DFT results

Task: estimate the r2SCAN with a full core hole result for an O atom (neighbours Zn at 1.89 Å (which has 4 O), Zn at 1.98 Å (4 O), In at 2.04 Å (5 O)) in amorphous 1:3:2 indium-gallium-zinc oxide (quenched structure 8, no defects, broadening of 1 eV, energy axis shifted so the ZnO peak matches experiment) (remark: such values missed their lab check; a learned potential made the glass).
Answer: leading-edge position of the O K-edge XAS at σ_abs = 0.25 Mb 531.19 eV, centroid energy of the O K-edge absorption spectrum between 528 and 548 eV 538.57 eV, photon energy of the 1st of 3 absorption maxima at the oxygen K edge 533.8 eV, O K-edge XAS peak position (peak 2 of 3) 537.3 eV and E_peak (O K-edge absorption, peak 3 of 3) 540.5 eV

Task: estimate the LAK with a full core hole on r2SCAN geometries result for an O atom (neighbours Ga at 1.82 Å (which has 4 O), Zn at 1.99 Å (5 O), Zn at 2.04 Å (6 O), Ga at 2.29 Å (5 O)) in a-GaZnO (Ga:Zn = 5:1) (quenched structure 3, no defects, broadening of 1 eV, energy axis shifted so the ZnO peak matches experiment) (remark: such values missed their lab check; a learned potential made the glass).
Answer: leading-edge position of the O K-edge XAS at σ_abs = 0.25 Mb 531.92 eV, centroid energy of the O K-edge absorption spectrum between 528 and 548 eV 538.78 eV, photon energy of the 1st of 2 absorption maxima at the oxygen K edge 534.7 eV and O K-edge XAS peak position (peak 2 of 2) 541.1 eV

Task: estimate the r2SCAN with a full core hole result for an O atom (neighbours In at 2.14 Å (which has 5 O), In at 2.19 Å (5 O), In at 2.31 Å (4 O), In at 2.54 Å (6 O); 2.1 Å from the defect) at an O vacancy (charge 0; the missing O was bonded to 3 In; nearest metals In at 1.9 Å, In at 2.0 Å, In at 2.5 Å, Zn at 3.0 Å and Zn at 3.1 Å) in amorphous In-Zn oxide (In:Zn = 2:1) (1 eV broadening, energy scale calibrated to ZnO's measured peak) (remark: such values missed their lab check; a learned potential made the glass).
Answer: leading-edge position of the O K-edge XAS at σ_abs = 0.25 Mb 530.83 eV, centroid energy of the O K-edge absorption spectrum between 528 and 548 eV 537.86 eV, photon energy of the 1st of 3 absorption maxima at the oxygen K edge 532.4 eV, O K-edge XAS peak position (peak 2 of 3) 537.5 eV and E_peak (O K-edge absorption, peak 3 of 3) 543.3 eV

Q: What does LAK with a full core hole on r2SCAN geometries give for an O atom (neighbours Ga at 1.88 Å (which has 4 O), Ga at 1.90 Å (4 O), Ga at 1.94 Å (4 O)) in amorphous Ga-Zn oxide (Ga:Zn = 2:1) (defect-free, quenched sample 6, 1 eV broadening, energy scale calibrated to ZnO's measured peak) (remark: such values missed their lab check; a learned potential made the glass)?
A: The leading-edge position of the O K-edge XAS at σ_abs = 0.25 Mb is 533.16 eV, the centroid energy of the O K-edge absorption spectrum between 528 and 548 eV is 538.41 eV and the E_peak of the O K-edge absorption (single peak) is 535.2 eV.

Q: What does LAK with a full core hole on r2SCAN geometries give for an O atom (neighbours Ga at 1.86 Å (which has 4 O), Ga at 1.87 Å (3 O), In at 2.27 Å (6 O); 2.2 Å from the defect) at an O vacancy (charge 0; the missing O was bonded to 1 In and 2 Ga; nearest metals Ga at 1.2 Å, In at 2.2 Å, Ga at 2.6 Å, Ga at 2.8 Å and Ga at 3.5 Å) in a-InGaO (In:Ga = 1:2) (convolved with a 1 eV broadening function, energies calibrated on the observed peak of ZnO) (remark: such values missed their lab check; a learned potential made the glass)?
A: The leading-edge position of the O K-edge XAS at σ_abs = 0.25 Mb is 531.82 eV, the centroid energy of the O K-edge absorption spectrum between 528 and 548 eV is 538.34 eV, the photon energy of the 1st of 3 absorption maxima at the oxygen K edge is 533.3 eV, the O K-edge XAS peak position (peak 2 of 3) is 535.2 eV and the E_peak (O K-edge absorption, peak 3 of 3) is 539.4 eV.

Q: What does r2SCAN with half a core hole give for an O atom (neighbours Ga at 1.85 Å (which has 4 O), Ga at 1.85 Å (4 O), In at 2.26 Å (5 O); 2.37 Å from the defect) at an O vacancy (charge +2; the missing O was bonded to 2 Ga and 1 Zn; nearest metals Ga at 2.1 Å, Ga at 2.7 Å, Zn at 2.7 Å, Ga at 3.4 Å and Zn at 3.9 Å) in amorphous InGaZnO4 (cooled at 270 K/ps) (1 eV broadening, energy scale calibrated to ZnO's measured peak) (remark: such values missed their lab check; a learned potential made the glass)?
A: The leading-edge position of the O K-edge XAS at σ_abs = 0.25 Mb is 532.53 eV, the centroid energy of the O K-edge absorption spectrum between 528 and 548 eV is 538.86 eV, the photon energy of the 1st of 3 absorption maxima at the oxygen K edge is 535.0 eV, the O K-edge XAS peak position (peak 2 of 3) is 538.9 eV and the E_peak (O K-edge absorption, peak 3 of 3) is 545.8 eV.

Task: estimate the LAK with a full core hole on r2SCAN geometries result for an O atom (neighbours Zn at 1.92 Å (which has 4 O), Zn at 1.99 Å (4 O), Zn at 2.07 Å (5 O), In at 2.14 Å (5 O)) in amorphous 1:3:6 indium-gallium-zinc oxide (quenched structure 7, no defects, broadening of 1 eV, energy axis shifted so the ZnO peak matches experiment) (remark: such values missed their lab check; a learned potential made the glass).
Answer: leading-edge position of the O K-edge XAS at σ_abs = 0.25 Mb 531.86 eV, centroid energy of the O K-edge absorption spectrum between 528 and 548 eV 538.61 eV, photon energy of the 1st of 3 absorption maxima at the oxygen K edge 533.8 eV, O K-edge XAS peak position (peak 2 of 3) 536.4 eV and E_peak (O K-edge absorption, peak 3 of 3) 541.2 eV

Q: What does LAK with a full core hole on r2SCAN geometries give for an O atom (neighbours In at 2.04 Å (which has 4 O), In at 2.12 Å (5 O), In at 2.21 Å (6 O), In at 2.35 Å (6 O)) in amorphous 2:1:1 indium-gallium-zinc oxide (quenched structure 6, no defects, broadening of 1 eV, energy axis shifted so the ZnO peak matches experiment) (remark: such values missed their lab check; a learned potential made the glass)?
A: The leading-edge position of the O K-edge XAS at σ_abs = 0.25 Mb is 531.43 eV, the centroid energy of the O K-edge absorption spectrum between 528 and 548 eV is 538.32 eV, the photon energy of the 1st of 2 absorption maxima at the oxygen K edge is 533.8 eV and the O K-edge XAS peak position (peak 2 of 2) is 537.7 eV.

Task: estimate the r2SCAN with half a core hole result for an O atom (neighbours Zn at 1.94 Å (which has 4 O), In at 2.05 Å (5 O), In at 2.20 Å (6 O), In at 2.27 Å (6 O)) in amorphous In-Zn oxide (In:Zn = 5:1) (defect-free, quenched sample 7, 1 eV broadening, energy scale calibrated to ZnO's measured peak) (remark: such values missed their lab check; a learned potential made the glass).
Answer: leading-edge position of the O K-edge XAS at σ_abs = 0.25 Mb 531.36 eV, centroid energy of the O K-edge absorption spectrum between 528 and 548 eV 538.78 eV, photon energy of the 1st of 3 absorption maxima at the oxygen K edge 533.1 eV, O K-edge XAS peak position (peak 2 of 3) 537.4 eV and E_peak (O K-edge absorption, peak 3 of 3) 544.8 eV

Q: What does r2SCAN with a full core hole give for an O atom (neighbours Zn at 1.97 Å (which has 4 O), In at 2.10 Å (5 O), In at 2.20 Å (6 O)) in amorphous 3:1:1 indium-gallium-zinc oxide (quenched structure 5, no defects, broadening of 1 eV, energy axis shifted so the ZnO peak matches experiment) (remark: such values missed their lab check; a learned potential made the glass)?
A: The leading-edge position of the O K-edge XAS at σ_abs = 0.25 Mb is 531.43 eV, the centroid energy of the O K-edge absorption spectrum between 528 and 548 eV is 538.04 eV, the photon energy of the 1st of 2 absorption maxima at the oxygen K edge is 534.1 eV and the O K-edge XAS peak position (peak 2 of 2) is 537.9 eV.

Q: What does LAK with a full core hole on r2SCAN geometries give for an O atom (neighbours Zn at 1.97 Å (which has 4 O), In at 2.05 Å (4 O), In at 2.17 Å (6 O), Zn at 2.44 Å (5 O); 2.22 Å from the defect) at an O vacancy (charge +2; the missing O was bonded to 2 In, 1 Ga and 1 Zn; nearest metals Zn at 2.0 Å, Ga at 2.5 Å, In at 2.6 Å, In at 2.7 Å and Ga at 2.8 Å) in amorphous 2:1:2 indium-gallium-zinc oxide (convolved with a 1 eV broadening function, energies calibrated on the observed peak of ZnO) (remark: such values missed their lab check; a learned potential made the glass)?
A: The leading-edge position of the O K-edge XAS at σ_abs = 0.25 Mb is 531.02 eV, the centroid energy of the O K-edge absorption spectrum between 528 and 548 eV is 537.99 eV, the photon energy of the 1st of 3 absorption maxima at the oxygen K edge is 533.3 eV, the O K-edge XAS peak position (peak 2 of 3) is 535.2 eV and the E_peak (O K-edge absorption, peak 3 of 3) is 541.4 eV.

Q: What does LAK with a full core hole on r2SCAN geometries give for an O atom (of a hydroxyl; neighbours Ga at 1.89 Å (which has 4 O), Ga at 1.92 Å (4 O); H at 0.982 Å; 0.98 Å from the defect) at interstitial H (charge +1; as a hydroxyl; nearest metals Ga at 2.4 Å, Ga at 2.5 Å, Ga at 2.6 Å, Zn at 2.9 Å and Zn at 3.1 Å) in a-GaZnO (Ga:Zn = 1:1) (convolved with a 1 eV broadening function, energies calibrated on the observed peak of ZnO) (remark: such values missed their lab check; a learned potential made the glass; includes a lasting rearrangement of the glass)?
A: The leading-edge position of the O K-edge XAS at σ_abs = 0.25 Mb is 534.49 eV, the centroid energy of the O K-edge absorption spectrum between 528 and 548 eV is 539.74 eV, the photon energy of the 1st of 2 absorption maxima at the oxygen K edge is 537.1 eV and the O K-edge XAS peak position (peak 2 of 2) is 538.7 eV.

Q: What does LAK with a full core hole on r2SCAN geometries give for an O atom (neighbours Ga at 1.96 Å (which has 4 O), Zn at 2.00 Å (4 O), Ga at 2.01 Å (5 O), In at 2.40 Å (6 O)) in amorphous 4:2:3 indium-gallium-zinc oxide (quenched structure 5, no defects, broadening of 1 eV, energy axis shifted so the ZnO peak matches experiment) (remark: such values missed their lab check; a learned potential made the glass)?
A: The leading-edge position of the O K-edge XAS at σ_abs = 0.25 Mb is 532.38 eV, the centroid energy of the O K-edge absorption spectrum between 528 and 548 eV is 538.36 eV, the photon energy of the 1st of 2 absorption maxima at the oxygen K edge is 534.4 eV and the O K-edge XAS peak position (peak 2 of 2) is 538.6 eV.

Task: estimate the LAK with a full core hole on r2SCAN geometries result for an O atom (neighbours In at 2.08 Å (which has 6 O), In at 2.08 Å (6 O), In at 2.13 Å (5 O)) in amorphous 4:1:1 indium-gallium-zinc oxide (quenched structure 5, no defects, broadening of 1 eV, energy axis shifted so the ZnO peak matches experiment) (remark: such values missed their lab check; a learned potential made the glass).
Answer: leading-edge position of the O K-edge XAS at σ_abs = 0.25 Mb 531.40 eV, centroid energy of the O K-edge absorption spectrum between 528 and 548 eV 537.85 eV, photon energy of the 1st of 2 absorption maxima at the oxygen K edge 533.3 eV and O K-edge XAS peak position (peak 2 of 2) 538.3 eV

Q: What does r2SCAN with half a core hole give for an O atom (neighbours Zn at 1.91 Å (which has 4 O), Zn at 2.00 Å (4 O), Zn at 2.01 Å (4 O), In at 2.13 Å (4 O); 2.89 Å from the defect) at an O vacancy (charge 0; the missing O was bonded to 1 In and 2 Zn; nearest metals Zn at 1.4 Å, Zn at 1.7 Å, In at 1.9 Å, Zn at 3.4 Å and Zn at 3.5 Å) in a-InZnO (In:Zn = 1:1) (convolved with a 1 eV broadening function, energies calibrated on the observed peak of ZnO) (remark: such values missed their lab check; a learned potential made the glass)?
A: The leading-edge position of the O K-edge XAS at σ_abs = 0.25 Mb is 531.99 eV, the centroid energy of the O K-edge absorption spectrum between 528 and 548 eV is 538.84 eV, the photon energy of the 1st of 2 absorption maxima at the oxygen K edge is 534.8 eV and the O K-edge XAS peak position (peak 2 of 2) is 537.5 eV.

Task: estimate the r2SCAN with a full core hole result for an O atom (neighbours Zn at 1.96 Å (which has 4 O), Zn at 1.98 Å (4 O), Zn at 2.01 Å (4 O), In at 2.20 Å (6 O); 2.57 Å from the defect) at an O vacancy (charge 0; the missing O was bonded to 1 Ga and 3 Zn; nearest metals Ga at 1.4 Å, Zn at 1.7 Å, Zn at 2.0 Å, Zn at 2.2 Å and In at 2.9 Å) in amorphous 1:1:2 indium-gallium-zinc oxide (convolved with a 1 eV broadening function, energies calibrated on the observed peak of ZnO) (remark: such values missed their lab check; a learned potential made the glass).
Answer: leading-edge position of the O K-edge XAS at σ_abs = 0.25 Mb 531.83 eV, centroid energy of the O K-edge absorption spectrum between 528 and 548 eV 538.93 eV, photon energy of the 1st of 4 absorption maxima at the oxygen K edge 533.7 eV, O K-edge XAS peak position (peak 2 of 4) 538.5 eV, E_peak (O K-edge absorption, peak 3 of 4) 541.7 eV and O K-edge NEXAFS peak position (4th of 4) 543.5 eV

Task: estimate the r2SCAN with half a core hole result for an O atom (neighbours Ga at 1.87 Å (which has 4 O), In at 2.22 Å (6 O), In at 2.23 Å (5 O), In at 2.45 Å (6 O)) in amorphous In-Ga oxide (In:Ga = 1:1) (defect-free, quenched sample 5, 1 eV broadening, energy scale calibrated to ZnO's measured peak) (remark: such values missed their lab check; a learned potential made the glass).
Answer: leading-edge position of the O K-edge XAS at σ_abs = 0.25 Mb 531.77 eV, centroid energy of the O K-edge absorption spectrum between 528 and 548 eV 538.71 eV, photon energy of the 1st of 4 absorption maxima at the oxygen K edge 533.7 eV, O K-edge XAS peak position (peak 2 of 4) 535.6 eV, E_peak (O K-edge absorption, peak 3 of 4) 538.3 eV and O K-edge NEXAFS peak position (4th of 4) 547.1 eV

Q: What does LAK with a full core hole on r2SCAN geometries give for an O atom (of a hydroxyl; neighbours Zn at 2.05 Å (which has 4 O), In at 2.20 Å (6 O), In at 2.50 Å (6 O); H at 0.970 Å; 0.97 Å from the defect) at interstitial H (charge +1; as a hydroxyl; nearest metals Zn at 2.4 Å, In at 2.5 Å, Zn at 2.7 Å, In at 2.7 Å and Ga at 3.0 Å) in amorphous 2:1:3 indium-gallium-zinc oxide (convolved with a 1 eV broadening function, energies calibrated on the observed peak of ZnO) (remark: such values missed their lab check; a learned potential made the glass; includes a lasting rearrangement of the glass)?
A: The leading-edge position of the O K-edge XAS at σ_abs = 0.25 Mb is 533.28 eV, the centroid energy of the O K-edge absorption spectrum between 528 and 548 eV is 539.00 eV, the photon energy of the 1st of 2 absorption maxima at the oxygen K edge is 535.4 eV and the O K-edge XAS peak position (peak 2 of 2) is 539.6 eV.

Task: estimate the r2SCAN with a full core hole result for an O atom (neighbours Ga at 1.85 Å (which has 4 O), Ga at 1.89 Å (4 O), In at 2.13 Å (5 O); 2.38 Å from the defect) at an O vacancy (charge +2; the missing O was bonded to 1 In and 2 Ga; nearest metals Ga at 1.9 Å, In at 2.2 Å, Ga at 2.3 Å, Ga at 3.2 Å and Ga at 3.3 Å) in a-InGaO (In:Ga = 1:5) (convolved with a 1 eV broadening function, energies calibrated on the observed peak of ZnO) (remark: such values missed their lab check; a learned potential made the glass).
Answer: leading-edge position of the O K-edge XAS at σ_abs = 0.25 Mb 532.52 eV, centroid energy of the O K-edge absorption spectrum between 528 and 548 eV 538.60 eV, photon energy of the 1st of 3 absorption maxima at the oxygen K edge 533.9 eV, O K-edge XAS peak position (peak 2 of 3) 535.9 eV and E_peak (O K-edge absorption, peak 3 of 3) 537.9 eV

Q: What does LAK with a full core hole on r2SCAN geometries give for the mean spectrum of 8 random O atoms in a-InZnO (In:Zn = 1:5) (quenched structure 3, no defects, broadening of 1 eV, energy axis shifted so the ZnO peak matches experiment) (remark: such values missed their lab check; a learned potential made the glass)?
A: The leading-edge position of the O K-edge XAS at σ_abs = 0.25 Mb is 531.82 eV, the centroid energy of the O K-edge absorption spectrum between 528 and 548 eV is 538.57 eV, the photon energy of the 1st of 2 absorption maxima at the oxygen K edge is 533.8 eV and the O K-edge XAS peak position (peak 2 of 2) is 537.2 eV.

Task: estimate the r2SCAN with a full core hole result for an O atom (neighbours In at 2.20 Å (which has 6 O), In at 2.21 Å (6 O), In at 2.23 Å (6 O), In at 2.31 Å (6 O)) in amorphous-phase In2O3 (quenched structure 6, no defects, broadening of 1 eV, energy axis shifted so the ZnO peak matches experiment) (remark: such values missed their lab check; a learned potential made the glass).
Answer: leading-edge position of the O K-edge XAS at σ_abs = 0.25 Mb 531.38 eV, centroid energy of the O K-edge absorption spectrum between 528 and 548 eV 538.11 eV, photon energy of the 1st of 3 absorption maxima at the oxygen K edge 533.7 eV, O K-edge XAS peak position (peak 2 of 3) 538.4 eV and E_peak (O K-edge absorption, peak 3 of 3) 544.6 eV

Task: estimate the r2SCAN with half a core hole result for an O atom (neighbours Ga at 1.83 Å (which has 4 O), Ga at 1.86 Å (4 O), Zn at 2.02 Å (4 O)) in amorphous 1:2:1 indium-gallium-zinc oxide (quenched structure 6, no defects, broadening of 1 eV, energy axis shifted so the ZnO peak matches experiment) (remark: such values missed their lab check; a learned potential made the glass).
Answer: leading-edge position of the O K-edge XAS at σ_abs = 0.25 Mb 532.63 eV, centroid energy of the O K-edge absorption spectrum between 528 and 548 eV 539.22 eV, photon energy of the 1st of 3 absorption maxima at the oxygen K edge 534.8 eV, O K-edge XAS peak position (peak 2 of 3) 537.6 eV and E_peak (O K-edge absorption, peak 3 of 3) 543.8 eV

Q: What does LAK with a full core hole on r2SCAN geometries give for an O atom (neighbours In at 2.13 Å (which has 5 O), In at 2.29 Å (5 O), In at 2.32 Å (6 O), In at 2.33 Å (5 O); 2.4 Å from the defect) at an O vacancy (charge 0; the missing O was bonded to 3 In; nearest metals In at 1.9 Å, In at 1.9 Å, In at 2.5 Å, In at 3.0 Å and Ga at 3.4 Å) in amorphous 3:2:1 indium-gallium-zinc oxide (convolved with a 1 eV broadening function, energies calibrated on the observed peak of ZnO) (remark: such values missed their lab check; a learned potential made the glass)?
A: The leading-edge position of the O K-edge XAS at σ_abs = 0.25 Mb is 531.00 eV, the centroid energy of the O K-edge absorption spectrum between 528 and 548 eV is 537.97 eV, the photon energy of the 1st of 4 absorption maxima at the oxygen K edge is 532.3 eV, the O K-edge XAS peak position (peak 2 of 4) is 535.2 eV, the E_peak (O K-edge absorption, peak 3 of 4) is 537.9 eV and the O K-edge NEXAFS peak position (4th of 4) is 541.1 eV.

Q: What does LAK with a full core hole on r2SCAN geometries give for an O atom (neighbours Ga at 1.82 Å (which has 4 O), In at 2.15 Å (6 O), In at 2.16 Å (6 O), In at 2.56 Å (6 O)) in a-InGaO (In:Ga = 2:1) (quenched structure 5, no defects, broadening of 1 eV, energy axis shifted so the ZnO peak matches experiment) (remark: such values missed their lab check; a learned potential made the glass)?
A: The leading-edge position of the O K-edge XAS at σ_abs = 0.25 Mb is 532.01 eV, the centroid energy of the O K-edge absorption spectrum between 528 and 548 eV is 538.81 eV, the photon energy of the 1st of 3 absorption maxima at the oxygen K edge is 533.6 eV, the O K-edge XAS peak position (peak 2 of 3) is 536.1 eV and the E_peak (O K-edge absorption, peak 3 of 3) is 539.6 eV.